Compound	Symmetry	Theory	Result
NaPb2PuO6	R3	r2SCAN meta-GGA	magnetisation 0.077 T
N$_{2}$H$_{8}$MoO$_{4}$	C2/m	r²SCAN+rVV10	volume 9 Å³/atom
CoZn$_{4}$ intermetallic	I4/m	r2SCAN meta-GGA	interband ε2 (0.5 eV) 29; interband ε2 (0.75 eV) 33; interband ε2 (1 eV) 26; interband ε2 (1.25 eV) 30; interband ε2 (1.5 eV) 39; interband ε2 (2 eV) 30
GaNi$_{2}$SeS$_{2}$	P1	r2SCAN meta-GGA	distance to the next valence band of its spin 0.15 eV
K4InO3	P-1	r²SCAN+SOC	valence spin splitting 0.00 meV; valence spin splitting coefficient α 0.00 eV Å; conduction spin splitting 0.00 meV; conduction spin splitting coefficient α 0.00 eV Å
lanthanum rhodium antimonide (LaRh$_{2}$Sb)	Pnma	r2SCAN meta-GGA	volume 21 Å³/atom
silver indium tin sulfide (AgIn$_{4}$SnS$_{8}$)	R3m	r2SCAN meta-GGA	band centre from the Fermi level (filled shells, Sn 5s) -7.31 eV; electrons per atom (filled shells, Sn 5p) 1.8; electrons per atom (filled shells, S 3p) 4.7; band centre from the Fermi level (filled shells, S 3p) -4.01 eV
cadmium aluminum iodide (CdAl$_{2}$I$_{8}$)	C2/m	r²SCAN+rVV10	electron mass (at 13° from the normal to the bc plane) 0.53 m_e; electron mass (along b) 0.91 m_e; electron mass (at 13° from c) 3.3 m_e
NpTiS3	Pnma	r2SCAN meta-GGA	mean Bader charge (Np) 1.87 e; mean Bader charge (Ti) 1.71 e; mean Bader charge (S) -1.19 e
lanthanum indium silicide (La$_{2}$In$_{3}$Si$_{2}$)	C2/m	r2SCAN meta-GGA	unscreened plasma energy of free electrons 3.91 eV; least unscreened plasma energy over polarisations 3.53 eV; lowest plasmon 12.77 eV; plasmonic quality −ε1/ε2 at 633 nm 0.25; sunlight absorbed by an opaque piece 38 %; daylight through a 10 nm film 21 %
nickel zirconium sulfide (Ni$_{3}$ZrS$_{3}$)	R$\bar{3}$	r2SCAN meta-GGA	elastic constant (C11) 212 GPa; elastic constant (C12) 89.8 GPa; elastic constant (C13) 79.9 GPa; elastic constant (C33) 223 GPa; elastic constant (C44) 64.8 GPa; elastic constant (C14) 1.3 GPa
Cs2KLuF6	I4/m	HSE06 hybrid DFT	calculated band gap 8.5 eV
C₃H₄AgN₃	Pna2₁, #33	r²SCAN+rVV10	electron mass (along a) 0.59 m_e; electron mass (along b) 0.96 m_e; electron mass (along c) 4.3 m_e
Cm$_{2}$Br$_{5}$	P2$_{1}$/m	HSE06 hybrid DFT	calculated least direct gap 1.25 eV
Sr$_{8}$Sb$_{5}$Br	I$\bar{4}$	HSE06 hybrid DFT	calculated band gap 1.6 eV
LaMgNiSn2	P4/nmm	r2SCAN meta-GGA	volume 23 Å³/atom